CoPTe(100) (space group Pmn2₁), 5.4 Å thick film | DFT-HSE06 (remark: doubtful) | CBM depth below vacuum 4.58 eV
Ta2Nb9 (space group C2/m), (001) surface, 12.4 Å film | DFT-PBEsol | E_surf 2.76 J m⁻²
Ru₃Si₂Zn (space group P4/mmm) | PET-MAD-S 1.6 (machine-learned potential) | elastic modulus C44 105.2 GPa | Poisson's ratio (Voigt–Reuss–Hill average) 0.278 | isotropic aggregate V_P 6.215 km/s | transverse elastic wave velocity in the polycrystal 3.446 km/s | Debye temperature derived from elastic moduli 490.4 K
NbSn3S8 (space group P2/m), sheet, 2 layers | HSE06+D3(BJ) | calculated energy gap 0.00 eV
Br₆Ca₂Hg (space group C2/m), 2D slab, 2 monolayers | DFT (LDA) | harmonic mean of the directional hole effective masses 0.879 m0
AlGdNi (space group P-62m) | SevenNet-0 (machine-learned potential) | elastic modulus C44 30.10 GPa | Poisson's ratio (Voigt–Reuss–Hill average) 0.389 | isotropic aggregate V_P 4.086 km/s | transverse elastic wave velocity in the polycrystal 1.742 km/s | Debye temperature derived from elastic moduli 221.4 K
ThCr2Si2-type BaRh2As2 (space group I4/mmm), (101) surface, 11.5 Å film | WC | vacuum work function 3.73 eV
Mo₃Nb (space group Immm) | DFT-PBEsol | K_0 257 GPa
NSnZr₃ (space group Cmcm) | DFT (LDA) | electronic density of states near the Fermi level (within about 0.2 eV) 0.460 states/eV per atom
CuGaN₂Ti₄ (space group P-6m2) | DFT-r2SCAN | E_form -1.17 eV per atom
PtSn2 (space group P21/c), (010) surface, 9.9 Å film | DFT-r2SCAN | calculated energy gap 0.00 eV
Al₅Co₆Ga(010) (space group Cmmm), 6.0 Å thick film | DFT-PBEsol | electronic density of states near the Fermi level (within about 0.2 eV) 0.948 states/eV per atom
LiCuAg3Zn4 (space group Imm2) | SevenNet-0 (machine-learned potential) | volume per atom 15.4 A^3/atom
AlGaIn₄N₆ (space group R3), O atom occupying a N lattice site (next to 4 In), site fraction 1/12 | DFT-HSE06 | calculated maximum gap around the Fermi energy 0.895 eV | calculated gap between the highest occupied and lowest unoccupied levels 0.000 eV
BiPdTi₆ (space group Pm-3), neutral Pd vacancy defect, 32 atoms per supercell | DFT-HSE06 | electronic density of states near the Fermi level (within about 0.4 eV) 0.787 states/eV per atom
N₂SiTi₄ (space group Cmcm), O atom occupying a N lattice site, site fraction 1/12 | DFT-HSE06 | substitutional energy -1.27 eV
Co₄IrZr (space group F-43m), Zn atom occupying a Co lattice site, site fraction 1/16 | OFR2 (remark: doubtful: it includes the strain energy of another functional's geometry) | substitutional energy -0.05 eV
As₃HfLaZn (space group P2₁/m) | DFT-HSE06 | electronic density of states near the Fermi level (within about 0.4 eV) 0.088 states/eV per atom
MgSiSr (space group Pnma) | DFT-HSE06 | calculated maximum gap around the Fermi energy 0.449 eV | calculated gap between the highest occupied and lowest unoccupied levels 0.449 eV
BNi₂ (space group Fm-3m) | DFT-HSE06 (remark: doubtful: it includes the strain energy of another functional's geometry) | E_form -0.16 eV per atom; vs experiment: BNi2 (tetragonal, I4/mcm): formation enthalpy -63.8 kJ/mol (298 K)
HgSeTe₂Zn₂ (space group P3m1), As atom occupying a Se lattice site (next to 4 Zn), site fraction 1/6 | DFT-HSE06 | substitutional energy 2.10 eV
Ga₆Rh₄Y (space group P-6m2), Pt atom occupying a Rh lattice site (9-fold site), site fraction 1/12 | DFT-r2SCAN | electronic density of states near the Fermi level (within about 0.4 eV) 0.362 states/eV per atom
CuAgCdI4 (space group C2) | DFT-HSE06 | volume per atom 37.1 A^3/atom
ScSnZn (space group Pnma), neutral Zn vacancy defect, 24-atom simulation cell, with respect to the elemental phases | r²SCAN+SOC (remark: doubtful: it includes the strain energy of another functional's geometry) | defect formation enthalpy ΔH_f 0.20 eV
B₂InO₆Sr (space group R-3), Sn atom occupying an In lattice site, site fraction 1/4 | vdW-DF-C09 | electronic density of states near the Fermi level (within about 0.4 eV) 0.444 states/eV per atom
LaYInGa (space group F-43m), (110) surface, 7.9 Å film | optB88-vdW (remark: doubtful: it includes the strain energy of another functional's geometry) | E_surf 1.01 J m⁻²
Al₆Sc₂Zr(10-10) (space group P6/mmm), 19.9 Å thick film | DFT-HSE06 (remark: doubtful: it includes the strain energy of another functional's geometry) | E_surf 1.31 J m⁻²
CoIn₅Sc (space group P4/mmm), neutral In vacancy defect (11-fold site), 28-atom simulation cell, with respect to the elemental phases | DFT-PBEsol | defect formation enthalpy ΔH_f 1.01 eV
AlCu₂Ni₁₂Pt (space group I4/mmm) | DFT-r2SCAN | calculated energy gap 0.00 eV
half-Heusler HfPtPb (space group F-43m) | DFT-PBEsol (remark: without LO-TO splitting) | highest optical phonon frequency at Γ 154 cm^-1
Mg₂NiO₂S₂ (space group Cmmm) | DFT-PBEsol | volume per atom 12.8 A^3/atom
Ge₂MoPt₂Si (space group Pmc2₁), neutral Ge vacancy defect (next to 2 Ge, 1 Mo and 5 Pt), 24-atom simulation cell, with respect to the elemental phases | optB88-vdW (remark: doubtful: it includes the strain energy of another functional's geometry) | defect formation enthalpy ΔH_f 1.55 eV